formula	symmetry	case	functional	largest local spin magnetic moment μ$_{spin}$ [Bohr magnetons]
NpCuSbO	P4/nmm, #129	strained +3.6% in shear between [110] and [001]	HSE	3.382